Computed values

Q: What does DFT (PBEsol) give for the band of the C-C stretch of CH3 bonded to C (mixed with the rock of CH3 bonded to C; skeletal bend at S bonded to C and three Co; one mode per cell) at the reacting site after the step EtSH → SEt* + H* (EtSH dissociates at a bond to H) on adsorbate-free Co(0001) (0.8 nm² supercell) (remark: the product may have lower forms)?
A: The mean bond length ⟨r⟩ of the stretching bonds is 1.510 Å.

Task: estimate the DFT (PBEsol) result for the vanadium self-interstitial in Al₃V [I4/mmm] (D0₂₂ phase) (remark: the same calculation in r2SCAN missed its lab check on diffusion in compounds; a lower path may exist).
Answer: activation energy for migration within the ab plane 1.07 eV, sum of defect formation energy and basal-plane migration barrier, stoichiometric crystal at 300 °C 5.82 eV, migration barrier along c 2.11 eV and activation energy for diffusion along c (formation + migration), stoichiometric crystal at 300 °C 6.86 eV

Q: What does r²SCAN+rVV10//rev-vdW-DF2 give for Al(CH₃)₃/NiAl(110) with mixed Al/Ni termination (remark: the same calculation in rev-vdW-DF2 missed its lab check on binding energies)?
A: The harmonic free energy of adsorption at 10 Pa and 200 °C is 0.26 eV, the harmonic free energy of adsorption at 10 Pa and 300 °C is 0.53 eV and the harmonic free energy of adsorption at 10 Pa and 400 °C is 0.80 eV.

Q: What does HSE06-D3//r²SCAN+rVV10 give for AlMe3 adsorbed on hydroxylated β-Ga2O3(010), with 5.8 terminal OH and 5.8 bridging OH per nm² (0.73 intact molecules per nm²) (remark: not checked against measurements; at best metastable, as a reacted form is lower in r2SCAN+rVV10)?
A: The E_ads (vs. ½ Al2Me6) is -1.01 eV.

Q: What does r²SCAN+rVV10 give for wz-AlN:Mg,Ta with 16.7% Mg and 8.33% Ta as percentages of all cation sites ((0001) film, εxx = εyy = +3%, single SQS cell (Al₃₆Mg₈Ta₄N₄₈))?
A: The mean atomic charge of Al from Bader analysis is 2.49 e, the mean atomic charge of Mg from Bader analysis is 1.70 e, the mean atomic charge of Ta from Bader analysis is 2.52 e and the mean atomic charge of N from Bader analysis is -2.36 e.

Q: What does r²SCAN ΔSCF give for a substitutional F impurity at the O site (F_O) in alpha-BeO (charge +1, atom: O with 4 Be at 1.58 to 1.68 Å, 2.7 Å from the defect) (remark: such values missed their lab check)?
A: The O 1s core-level shift relative to the perfect crystal is 0.82 eV, the O 1s BE shift due to initial-state effects, relative to the perfect lattice is 0.79 eV and the final-state contribution to the O 1s core-level shift relative to the perfect crystal is 0.03 eV.

Q: What does DD-PBE0 on HSE06 geometries give for a substitutional Al impurity at the Ti site (Al_Ti) in tetragonal SrTiO₃ [I4/mcm] (charge +1, spin 1, about C1 symmetry, nucleus: Ti with 6 O at 1.84 to 2.14 Å, 2.14 Å from the atom with the most spin, mean of 2 alike) (remark: some of the distortion may be the host's own)?
A: The isotropic HFCC of titanium-47 is 1.14 MHz, the anisotropic HFCC b(⁴⁷Ti) in A∥ = A_iso + 2b is -0.07 MHz, the ⁴⁷Ti QCC is 13.1 MHz and the net spin within the atom's Voronoi cell is -0.019 electrons.

Q: What does r²SCAN ΔSCF on HSE06 geometries give for the mean line of the regular O atoms inside the amorphous GeO2 in a stack of GeO₂-covered Ge(001) (model #2) (remark: one small model of the interface)?
A: The binding energy of the oxygen 1s core level with respect to the top of the germanium valence band, calibrated on one measured line is 531.46 eV.

Task: estimate the harmonic transition-state theory on optB88-vdW//rev-vdW-DF2 result for cyclo[CCCHCHCHCH]_ad → CCHCHCHCHC_ad on the (101̄5) surface of Ru (remark: the same calculation in rev-vdW-DF2 missed its lab check on barriers).
Answer: 200 °C forward rate constant, log10(k/s⁻¹) 7.2, 300 °C forward rate constant, log10(k/s⁻¹) 8.3, 400 °C forward rate constant, log10(k/s⁻¹) 9.1 and lg(k_rev/s⁻¹) at 300 °C 2.2

Task: estimate the r²SCAN on r²SCAN+rVV10 geometries result for a C atom (bonded to H and 2 C, and to 2 Ir of the surface; C-C 1.47 to 1.51 Å, C-surface Ir 2.21 to 2.54 Å) of intact adsorbed CoCp2 on adsorbate-free Ir(111) (coverage = 0.98/nm2) (remark: partly dissociated, with a bond stretched by over 18%).
Answer: C Bader charge (ground state) -0.14 e, Bader charge on core-ionised C, counting the hole's positive charge -1.09 e and Bader electron gain ΔN of the adsorbate in response to core ionization (overestimates the transferred charge) 0.92

Q: What does HSE06-D3(BJ)//r²SCAN+rVV10 give for the reaction Zr(hfac)2* + 2 F* → Zr vacancy + ZrF2(hfac)2(g) at a top Zr atom (originally bonded to 6 F) on β-ZrF₄(1̄11) surface (surface unit cell of 1.80 nm²) (remark: not checked against measurements)?
A: The energy to desorb the etch product is 2.11 eV.

Q: What does r²SCAN ΔSCF give for an interstitial N atom (Nᵢ) in HfZrO₄ [Pc] (polar orthorhombic phase, Hf and Zr in alternate (001) planes, charge -3, on the O site with 2 Zr at 2.04 to 2.16 Å and 1 Hf at 2.13 Å, atom: Hf with 6 O at 2.04 to 2.37 Å and 1 N at 2.07 Å, 2.1 Å from the defect) (remark: such values missed their lab check, which had only other elements; metastable, as the same atoms form a lower defect; the frozen core may make Hf's shifts 10 to 20% too large)?
A: The Hf 4f core-level shift relative to the perfect crystal is -0.69 eV, the Hf 4f BE shift due to initial-state effects, relative to the perfect lattice is -0.54 eV and the final-state contribution to the Hf 4f core-level shift relative to the perfect crystal is -0.15 eV.

Q: What does r²SCAN+SOC give for AlB2-type YB2 [P6/mmm] (r2SCAN structure)?
A: The mean Fermi velocity vF is 6.76 ×10⁵ m/s.

Q: What does HSE06 on r²SCAN geometries give for a Zn atom (bonded to 5 O; to 4 O without the defect; 3.03 Å from the defect) at interstitial H (charge -1; as H on metal; nearest metals Ga at 1.8 Å, In at 1.9 Å, Ga at 2.7 Å, Zn at 3.0 Å and In at 3.1 Å) in amorphous InGaZnO4 (remark: such values missed their lab check; a learned potential made the glass; usually not the lowest form at this charge)?
A: The C_Q (e²qQ/h) of ⁶⁷Zn is -31.1 MHz.

Q: What does HISS give for an O vacancy with added 2 F near the interface of Si4O5N2 on Si(001) (d_int = 0.3 Å (in a-Si₄O₅N₂, from interface #1)) (remark: one site in one model; not checked against measurements)?
A: The total binding energy with respect to 2 isolated F atoms (positive = stable), with the charge state held at 0 is 10.13 eV, the binding energy (positive if bound) relative to 2 free F atoms (Fermi level at the VBM of Si) is 10.13 eV, the binding energy (positive if bound) relative to 2 free F atoms (Fermi level at mid-gap of Si) is 10.13 eV and the binding energy (positive if bound) relative to 2 free F atoms (Fermi level at the CBM of Si) is 10.13 eV.

Task: estimate the DFT (r2SCAN) result for Al substitutional for W at the C11b WSi₂ (211) twin boundary (replacing the least crowded tungsten atom, one solute atom for every 0.85 nm²) (remark: not checked against measurements).
Answer: solute segregation energy, referenced to a substitutional site in bulk WSi₂ (negative values favour segregation) -0.90 eV